First-principles data

Formula  Space group  Case  Theory  Result  expt.
orthorhombic Li₅NbO₄  Pmmn  -  DFT-r2SCAN  mass per unit volume 2.99 g cm⁻³; E_hull (compound itself excluded from the hull) 334 meV atom⁻¹; cohesive energy Ec 4.47 eV atom⁻¹  -
monoclinic YMo₂N₃  P2₁/c  -  DFT-r2SCAN  mass per unit volume 7.35 g cm⁻³; E_hull (compound itself excluded from the hull) -20 meV atom⁻¹; cohesive energy Ec 6.03 eV atom⁻¹; DOS(EF) 0.09 per eV per atom  -
triclinic Sc₂TaS₅  P1̄  -  r²SCAN+rVV10  mass per unit volume 4.27 g cm⁻³; E_hull (compound itself excluded from the hull) 90 meV atom⁻¹; cohesive energy Ec 5.77 eV atom⁻¹; DOS(EF) 0.25 per eV per atom  -
monoclinic Fe₆Al₅Ge  P2/m  -  DFT-r2SCAN  mass per unit volume 5.85 g cm⁻³; E_hull (compound itself excluded from the hull) 68 meV atom⁻¹; cohesive energy Ec 4.30 eV atom⁻¹; DOS(EF) 0.41 per eV per atom  -
monoclinic Ca₂Cu₃Mn₃Ti₂Tc₆O₂₄  P2  -  r²SCAN+U  mass per unit volume 5.84 g cm⁻³; E_hull (compound itself excluded from the hull) 48 meV atom⁻¹  -
ZnNiFeGaO5  Pm  -  r²SCAN+U  mass per unit volume 5.71 g cm⁻³; E_hull (compound itself excluded from the hull) 90 meV atom⁻¹  -
monoclinic CuMgCoO₃  C2  -  r²SCAN+U  mass per unit volume 5.62 g cm⁻³; E_hull (compound itself excluded from the hull) 45 meV atom⁻¹  -
double perovskite Sr2AlTaO6  Fm-3m  -  DFT-r2SCAN  mass per unit volume 6.74 g cm⁻³; E_hull (compound itself excluded from the hull) -55 meV atom⁻¹; cohesive energy Ec 6.59 eV atom⁻¹  -
monoclinic Ta₂Te₅  C2/m  -  r²SCAN+rVV10  mass per unit volume 8.73 g cm⁻³; E_hull (compound itself excluded from the hull) 40 meV atom⁻¹; cohesive energy Ec 4.51 eV atom⁻¹; DOS(EF) 0.50 per eV per atom  -
monoclinic Ac₄NiMn₃O₁₂  C2/m  -  r²SCAN+U  mass per unit volume 8.88 g cm⁻³; E_hull (compound itself excluded from the hull) 0 meV atom⁻¹  -
tetragonal Ca₂Fe₂TaN₅  P4̄2₁m  -  DFT-r2SCAN  mass per unit volume 4.86 g cm⁻³; E_hull (compound itself excluded from the hull) 158 meV atom⁻¹; cohesive energy Ec 5.33 eV atom⁻¹  -
Na4MgWO6  P-1  -  r²SCAN+rVV10  mass per unit volume 4.91 g cm⁻³; E_hull (compound itself excluded from the hull) 1 meV atom⁻¹; cohesive energy Ec 5.00 eV atom⁻¹  -
monoclinic Sr₂YSnN₃  P2₁/m  -  DFT-r2SCAN  mass per unit volume 5.27 g cm⁻³; E_hull (compound itself excluded from the hull) 64 meV atom⁻¹; cohesive energy Ec 4.62 eV atom⁻¹  -
HfAl3Si  Pmmn  -  DFT-r2SCAN  mass per unit volume 5.69 g cm⁻³; E_hull (compound itself excluded from the hull) 23 meV atom⁻¹; cohesive energy Ec 4.69 eV atom⁻¹; DOS(EF) 0.26 per eV per atom  -
trigonal MgPdC  P3  -  DFT-r2SCAN  mass per unit volume 5.86 g cm⁻³; E_hull (compound itself excluded from the hull) 57 meV atom⁻¹; cohesive energy Ec 4.90 eV atom⁻¹; DOS(EF) 0.26 per eV per atom  -
tetragonal Mn₂PdAl  I4/mmm  -  DFT-r2SCAN  mass per unit volume 6.78 g cm⁻³; E_hull (compound itself excluded from the hull) 111 meV atom⁻¹; cohesive energy Ec 3.89 eV atom⁻¹; DOS(EF) 0.42 per eV per atom  -
SrCo2GeO6  P-31m  no spin  r²SCAN+U  mass per unit volume 5.01 g cm⁻³  -
triclinic LaPtNbO₆  P1̄  -  DFT-r2SCAN  mass per unit volume 7.58 g cm⁻³; E_hull (compound itself excluded from the hull) 43 meV atom⁻¹; cohesive energy Ec 6.12 eV atom⁻¹  -
Nb3Mn2FeSi3  Amm2  -  r²SCAN+rVV10  mass per unit volume 6.91 g cm⁻³; E_hull (compound itself excluded from the hull) 11 meV atom⁻¹; cohesive energy Ec 5.78 eV atom⁻¹; DOS(EF) 0.49 per eV per atom  -
wurtzite aluminium nitride  P6₃mc  -  DFT-r2SCAN  mass per unit volume 3.27 g cm⁻³; E_hull (compound itself excluded from the hull) -1623 meV atom⁻¹; cohesive energy Ec 5.82 eV atom⁻¹  density = 3.25 g/cm³ (wurtzite, 300 K), cohesive energy = 5.76 eV per atom (heats of formation)
CuPt3CrS5  P-1  -  r²SCAN+rVV10  mass per unit volume 8.13 g cm⁻³; E_hull (compound itself excluded from the hull) 57 meV atom⁻¹; cohesive energy Ec 4.73 eV atom⁻¹  -
triclinic CoFe₃V₂O₁₀  P1  -  r²SCAN+U  mass per unit volume 4.92 g cm⁻³; E_hull (compound itself excluded from the hull) 42 meV atom⁻¹  -
hexagonal SrAuAs  P6₃/mmc  -  r²SCAN+rVV10  mass per unit volume 8.18 g cm⁻³; E_hull (compound itself excluded from the hull) -122 meV atom⁻¹; cohesive energy Ec 3.99 eV atom⁻¹; DOS(EF) 0.03 per eV per atom  -
triclinic MnZrSe₃  P1̄  -  r²SCAN+rVV10  mass per unit volume 5.36 g cm⁻³; E_hull (compound itself excluded from the hull) 61 meV atom⁻¹; cohesive energy Ec 4.76 eV atom⁻¹  -